a free-standing (101) film of 6 cation layers cut from rutile (P42/mnm) GeO2, 2×1 cell, with 1 × (3 O replaced by 2 N) on each face per 46 Å² cell
functional: r²SCAN+rVV10
remark: not checked against measurements
distance between cation planes 1 and 2, counting inward from the surface (average of top and bottom faces): 2.358 Å
distance between cation planes 2 and 3, counting inward from the surface (average of top and bottom faces): 2.401 Å
distance between cation planes 3 and 4, counting inward from the surface (average of top and bottom faces): 2.417 Å

OH⁻ + N(CH₃)₄⁺ cleavage of the Si-O bond, borosilicate glass cluster model Si(OH)₃-OB(OH)₂, in water, 3 additional explicit water molecules, 1 M preassociated etchant, associative pathway
functional: LC-ωPBE-D3(BJ)/SMD//B3LYP-D4
remark: this method missed its lab check
ΔG of the reactant complex vs. separated reactants (25 °C): -28.2 kJ/mol
G(TS1) − ΣG(isolated reactants) at 25 °C (Si–O bond formation and 2 H transfers): 29.0 kJ/mol
ΔG(INT) vs. separated reactants (adduct, 25 °C): -5.8 kJ/mol
ΔG of TS2 vs. separated reactants (Si–O cleavage, 25 °C): 13.3 kJ/mol
product-complex free energy at 25 °C, referenced to the free reactants: -30.8 kJ/mol

TaN (tantalum nitride) (P6̄2m), bound B–vacancy pair, with the vacancy on the Ta site,, energetically preferred inequivalent Ta site, B surrounded by 2 N, with vacancy formation, μ(B) set by B₂H₆ giving off H₂, removed Ta relative to the element
functional: RPBE on rescaled r²SCAN geometries
remark: not checked against measurements
solution energy without ZPE correction: 3.85 eV
E_sol incl. r2SCAN ZPE: 3.53 eV

MgO (magnesium oxide), Ga(Mg)–Ga(Mg) complex, charge +1, spin 1/2, about C2v symmetry, nucleus: Ga with 6 O at 2.07 to 2.27 Å, part of the defect and with the most spin
functional: DFT-HSE06
remark: this charge is never the stable one; the isotropic part lacks core polarization
gallium-69 contact hyperfine constant: 7698 MHz
⁶⁹Ga anisotropic hyperfine parameter b (A∥ = a + 2b): 5.89 MHz

P42/nmc tetragonal ZrO₂, Lu on 6.25% of cation sites, compensating O vacancies on 1.56% of O sites, lattice-matched to the polar phase's (001) plane under -2% biaxial strain, own minimum-energy orientation, cation disorder from a single Zr₃₀Lu₂O₆₃ SQS
functional: HSE06 on r²SCAN+rVV10 geometries
remark: not checked against measurements
highest occupied state relative to that of the polar Pca2_1 film (anion alignment): -0.04 eV
conduction band minimum relative to that of the polar Pca21 film (aligned at the anions): 0.65 eV

low quartz (O₂Si), Vac(O)–Mg(Si) complex, total magnetic moment 0 μB for q = 0 and 1 μB for q = -1, metastable configuration at q = 0
functional: DFT-r2SCAN
remark: it has rearranged away from the named sites; one vibration describes it poorly; such values missed their lab check
Huang–Rhys factor for lattice relaxation after the charge-state change -1 → 0, evaluated in charge state 0: 74
effective phonon frequency ħΩ for charge state 0 in the 0/-1 configuration coordinate diagram: 25 meV
Huang–Rhys factor for lattice relaxation after the charge-state change 0 → -1, evaluated in charge state -1: 77
effective phonon frequency ħΩ for charge state -1 in the 0/-1 configuration coordinate diagram: 34 meV
luminescence band width at 0 K for capture of a hole by the defect with charge -1: 0.59 eV

antipolar orthorhombic Pbca Hf₀.₅Zr₀.₅O₂ with a gadolinium cation fraction of 12.5% and a compensating oxygen-vacancy concentration of 3.12% of O sites, lattice-matched to the polar phase's (111) plane under 0% biaxial strain, own minimum-energy orientation, cation disorder from a single Hf₁₄Zr₁₄Gd₄O₆₂ SQS
functional: DFT-r2SCAN
remark: not checked against measurements
short lattice constant of the pseudocubic cell: 5.087 Å
intermediate pseudocubic lattice parameter: 5.156 Å
long-axis lattice parameter of the pseudocubic cell: 5.261 Å

AsB (F4̄3m), In substituting for B at the B core of a 90° Shockley partial, Burgers vector 1/6⟨112⟩, line along ⟨110⟩, glide plane (111), core structure: glide set, with the double-period reconstruction, one defect per 13.5 Å of line
functional: DFT-r2SCAN
remark: this method missed its lab check in Si; the clean dislocation would itself be charged
Eb to the dislocation (q = 0, Eb > 0 attractive): 1.48 eV

amorphous Al₂O₃ surface with F at an areal density of 7.2 atoms/nm², surface O atom (bonded to O and 3 Al; 3.6 Å below the adsorbate-free surface's top heavy atom) beside reacted F2 (split into 2 × F (on Al)), adsorbed at a surface density of 0.90 × 10¹⁴ per cm²
functional: r²SCAN on r²SCAN+rVV10 geometries
remark: one small patch, and a learned potential made the glass; the surface is metastable, as it has a lower form; other products may be lower
initial-state Bader charge of O (no core hole): -0.92 e

the aqueous cleavage of the Ge-O bond of GeF3-OSi(OH)3 (a cluster model of a silicate of Ge) by water, 3 further explicit waters, in pure water, associative path
functional: LC-ωPBE-D3(BJ)/SMD//B3LYP-D4
remark: this method missed its lab check
G_rel of the 3rd intermediate (adduct, T = 25 °C, zero at isolated reactants): -33.7 kJ/mol
free energy of the adduct INT4 relative to the isolated reactants at 25 °C: -14.7 kJ/mol
Gibbs energy of the fifth transition state relative to the separated reactants, Ge-O breaks and H transfer, 25 °C: -4.6 kJ/mol
product-complex free energy at 25 °C, referenced to the free reactants: -34.1 kJ/mol

amorphous InGaZnO₄ surface with OH at an areal density of 6.9 nm⁻², surface Zn atom (bonded to 3 O, and to O of the adsorbate; 0.8 Å below the adsorbate-free surface's top heavy atom) beside the adsorbed product of the step O-Sn(OMe)3* + H2O → O-Sn(OH)(OMe)2* + MeOH (earlier: Sn(OMe)4 monomer binds at O-H and loses OMe as MeOH), adsorbed at a surface density of 0.86 × 10¹⁴ per cm²
functional: r²SCAN ΔSCF on r²SCAN+rVV10 geometries
remark: its lab check passed, but had no case like this; one small patch, and a learned potential made the glass; the surface is metastable, as it has a lower form; its calibration, in a metal, may not carry over; the product may have lower forms
BE(Zn 2p3/2) relative to E_vac of the surface prior to adsorption (single-line experimental calibration): 1026.40 eV

three-N-backbonded Ga dangling bond plus NH₂ near the interface between SiO₂ and the polar faces of GaN, Ga-face GaN(0001)/SiO₂, interface no. 1, 0.7 Å on the GaN side
functional: DFT-r2SCAN
remark: one site in one model; shallow levels aren't counted; a lower structure may be missing; the passivant also bonds to other atoms; its depth differs with its charge
charge state with minimum formation energy at the GaN VBM: 2 e
thermodynamically stable charge state at EF = E_CBM in GaN: 0.00 e

HCO adsorbed on Ru(0001) already carrying 11.8 F adatoms per square nanometre, surface cell area 1.02 nm²
functional: rev-vdW-DF2
remark: this method missed its lab check on clean surfaces; an adsorbed state may be short-lived
weakening of adsorption relative to the clean surface (positive if weaker): 0.92 eV

HfZrO₄ (hafnium zirconium oxide) (Pc), Vac(O)–Ta(Hf) complex, ordered alloy, lowest-energy configuration for each charge state
functional: DD-r²SCAN
remark: not checked against measurements
E(+/0) - E_VBM: 4.91 eV
dε(+1/0)/dP, referenced to the VBM: 11 meV/GPa
pressure coefficient of EC − ε(+1/0): 3 meV/GPa

CuBr(110), reaction Cu* + Br* + Hacac(g) → Cu(acac)* + HBr(g) at a top Cu atom (originally bonded to 3 Br), 1.78 nm² cell
functional: HSE06-D3(BJ)//r²SCAN+rVV10
remark: not checked against measurements; the whole slab distorted, so it may not be the real surface
ΔE_rxn for the ligand-uptake step: 1.30 eV

amorphous ternary oxide containing indium and zinc in a mole ratio of 5 to 1, O atom (bonded to 3 In at 2.02 to 2.12 Å), quenched sample no. 7, free of defects
functional: r²SCAN with semicore states
remark: such values missed their lab check; a learned potential made the glass
¹⁷O C_Q: 4.63 MHz